Simulation summary

tetragonal Cd$_{5}$CrNi$_{2}$O$_{8}$ (P4/mmm) was studied in HSEsol, where its magnetic moment equals 0.39 μB/atom.

hexagonal PdPtNi$_{6}$ (P-6m2) (magnetic ordering: ferromagnetic) was studied in r2SCAN, where its magnetic moment equals 0.64 μB/atom.

NpCl4 (I41/amd) was studied in HSE06, where its magnetic moment equals 0.60 μB/atom.

orthorhombic BaLa$_{2}$Mn$_{2}$O$_{7}$ (Cmcm) was studied in PBE+U, where its magnetic moment equals 0.67 μB/atom.